Na$_{5}$O$_{6}$Pu (space group C2/m, monoclinic), neutral Pu-on-Na antisite (site 2 of 3), 36-atom cell, chemical potentials of the pure elements by DFT-PBEsol -> defect formation energy -4.41 eV
Cu<sub>2</sub>SiTe<sub>3</sub>(0 1 0) surface (space group Fdd2, no. 43), 18.7 Å film by DFT-HSE06 -> theoretical band gap 0.37 eV
CeAgGe (space group P63mc), (11-20) surface, 6.7 Å film by DFT-PBEsol -> largest spin moment on one atom 0.821 μB
HfNiGe2 (space group P4/nmm) by r2SCAN+rVV10 -> density of states within about 0.4 eV of the Fermi level 0.580 states/eV per atom
Sn3Si8C3 (space group Cm), neutral Si vacancy (site 3 of 8), 42-atom cell, from the pure elements by PET-OMAD-S (machine-learned potential) -> defect formation energy -0.24 eV
Al<sub>5</sub>Ni<sub>3</sub>Ru<sub>3</sub>Ta (space group P4mm, no. 99), Mn<sub>Ru</sub> center (next to 8 Al, 1 Ni and 5 Ru), 1 in 12 by DFT-PBEsol -> density of states within about 0.4 eV of the Fermi level 0.554 states/eV per atom, spin polarisation near the Fermi level -5.66 %, net spin moment of the cell 2.567 μB, largest spin moment on one atom 2.430 μB
PbLaSbO<sub>6</sub>(11-20) surface (space group P312, no. 149), 5.5 Å film by DFT-HSE06 -> surface energy 1.01 J/m2
Al<sub>2</sub>Pd (space group Fm-3m, no. 225), Li<sub>Pd</sub> center, 1 in 8 by DFT-HSE06 -> density of states within about 0.4 eV of the Fermi level 0.338 states/eV per atom
CoCr<sub>3</sub>(0 0 1) surface (space group Cmcm, no. 63), 6.0 Å film by DFT-r2SCAN (remark: doubtful) -> net moment 0.77 μB/atom
Al<sub>2</sub>Ti<sub>3</sub>Hf (space group P-3m1, no. 164), Nb<sub>Hf</sub> center, 1 in 6 by DFT-r2SCAN -> substitution energy 0.01 eV
enargite-type copper selenophosphate, Fe<sub>Cu</sub> center (site 2 of 2), 1 in 12 by r2SCAN+rVV10 -> theoretical gap between filled and empty levels 0.080 eV
Al<sub>2</sub>AuPtCa (space group P4/nmm, no. 129), neutral Ca<sub>Au</sub> center, 30-atom cell by DFT-r2SCAN -> mean outward shift of the defect site's first shell of neighbours 0.298 Å, largest shift of a host atom 0.315 Å
SnPd<sub>14</sub>Ti (space group P4/mmm, no. 123) by DFT-HSE06 -> density of states within about 0.4 eV of the Fermi level 0.626 states/eV per atom
SrSn2Te3 (space group Pmc21), Ge substituting for Sn (6-fold site), 1 in 8 by DFT-HSE06 -> theoretical widest gap near the Fermi level 0.809 eV, theoretical gap between filled and empty levels 0.809 eV
SnMnSe<sub>4</sub> (space group P2/m, no. 10), freestanding sheet, 1 layer by DFT-r2SCAN (remark: doubtful) -> work function 5.88 eV
AlFeCo<sub>2</sub> (space group Fm-3m, no. 225), W<sub>Co</sub> center, 1 in 16 by DFT-PBEsol -> density of states within about 0.4 eV of the Fermi level 0.502 states/eV per atom, spin polarisation near the Fermi level -11.77 %, net spin moment of the cell 36.53 μB, largest spin moment on one atom 2.758 μB
VRbP<sub>2</sub>S<sub>7</sub> (space group C2, no. 5), Sb<sub>S</sub> center (site 2 of 4), 1 in 28 by r2SCAN+D3(BJ) -> net spin moment of the cell 7 μB, largest spin moment on one atom 1.812 μB
Al<sub>5</sub>Rh<sub>4</sub>Ta (space group P4/mmm, no. 123) by DFT-r2SCAN -> density of states within about 0.4 eV of the Fermi level 0.304 states/eV per atom
GaInTi<sub>2</sub> (space group P4/mmm, no. 123), W<sub>Ti</sub> center, 1 in 16 by DFT-r2SCAN -> lattice constant a 2.894 Å, lattice constant c 8.168 Å, mean distance from the doped site to its 12 nearest neighbours 2.876 Å, change in volume per atom -0.421 %
InCuSrS<sub>3</sub> (space group P2<sub>1</sub>/m, no. 11) by DFT-HSE06 -> theoretical smallest direct gap 1.716 eV
PtSn<sub>2</sub>S<sub>2</sub>Se<sub>4</sub> (space group P3m1, no. 156), neutral v<sub>Se</sub> center (site 3 of 4), 63-atom cell, from the pure elements by optB88-vdW (remark: doubtful: it includes the strain energy of another functional's geometry) -> defect formation energy 1.98 eV
Mg<sub>12</sub>Rb<sub>2</sub>CsAs<sub>9</sub> (space group Cmmm, no. 65) by SevenNet-0 (machine-learned potential) -> transverse speed of sound in a polycrystal 1.840 km/s, elastic Debye temperature 204.0 K
CoTa<sub>4</sub>P(1 0 1) surface (space group P4/mcc, no. 124), 3.8 Å film by r2SCAN+rVV10 -> work function 4.18 eV
CsK2Br3 (space group P-3m1) by DFT-HSE06 -> theoretical widest gap near the Fermi level 5.408 eV, theoretical gap between filled and empty levels 5.408 eV
Mo3ReSe8 (space group Imm2) by mBEEF -> density of states within about 0.4 eV of the Fermi level 0.232 states/eV per atom
Al<sub>3</sub>Ga<sub>5</sub>N<sub>6</sub>As<sub>2</sub> (space group P3m1, no. 156), S<sub>As</sub> center (next to 4 Ga), 1 in 6 by MS1 -> density of states within about 0.4 eV of the Fermi level 0.075 states/eV per atom
Ir<sub>3</sub>VTi<sub>2</sub> (space group P4/mmm, no. 123) by DFT-PBEsol -> volume 14.2 Å³/atom
Heusler GaRu<sub>2</sub>V, Fe<sub>Ru</sub> center, 1 in 16 by DFT-r2SCAN -> lattice constant a 5.958 Å, mean distance from the doped site to its 8 nearest neighbours 2.542 Å, change in volume per atom -0.785 %
Hg<sub>2</sub>Cd<sub>4</sub>S<sub>5</sub>Se (space group P3m1, no. 156), neutral Ne<sub>i</sub> center, 36-atom cell by optB86b-vdW -> theoretical gap between filled and empty levels 0.000 eV
AlAg<sub>2</sub>Mn<sub>2</sub>S<sub>6</sub>(0 1 0) surface (space group C2/m, no. 12), 10.1 Å film by DFT-HSE06 -> net moment 0.64 μB/atom
Fe5Co3 (space group P4/mmm), neutral Fe-on-Co antisite (site 2 of 2), 32-atom cell by DFT-r2SCAN -> density of states within about 0.4 eV of the Fermi level 0.351 states/eV per atom, spin polarisation near the Fermi level -24.56 %, net spin moment of the cell 77.37 μB, largest spin moment on one atom 2.963 μB
Ni<sub>3</sub>PtFe<sub>3</sub>Mn(0 1 0) surface (space group Imm2, no. 44), 9.0 Å film by DFT-PBEsol -> surface energy 2.59 J/m2